Computed values

Crystal, Space group, Case, Functional, Remark, Result, experiment
Ti2Zr2NbHfN6, Pm, "tin replacing zirconium (site 1 of 2), 1-in-4 replacement", PBE, -, "near-Fermi-level density of states (DOS, window half-width ≈ 0.4 eV) 0.402 states/eV per atom", -
wurtzite CdSe, P63mc, "neutral Cd vacancy, 36-atom cell", PBEsol, doubtful, net magnetic moment of the simulation cell (spin only) 0.486 μ_B; largest single-site spin moment (m_max) 0.054 μ_B, -
InScSe3, P3m1, -, PET-MAD-S 1.6+D3(BJ) (machine-learned potential), -, cell volume per atom 26.6 Å³ per atom, -
ordered Ge0.5Si0.5O2, Cmmm, -, HSE06@PBE, -, theoretical smallest direct gap 5.044 eV, -
PbAu2P2, Cmcm, "antimony replacing lead, 1-in-6 replacement", PBEsol, -, "near-Fermi-level density of states (DOS, window half-width ≈ 0.4 eV) 0.298 states/eV per atom", -
ordered InP0.4As0.4Sb0.2, I-4m2, -, MACE-MPA-0+D3(BJ) (machine-learned potential), -, bulk elastic modulus 60 GPa, -
zinc-blende GaP, F-43m, "Si substituting for Ga, 1 in 16", PBE+D3(BJ), -, theoretical largest spacing between adjacent energy levels near the Fermi level 1.511 eV; theoretical occupied-unoccupied gap 0.000 eV, GaP (F-43m): band gap 2.25 eV (p-type)
Sn3S5Se, -, two-dimensional structure, PBE, -, theoretical largest spacing between adjacent energy levels near the Fermi level 1.397 eV; theoretical occupied-unoccupied gap 1.397 eV, -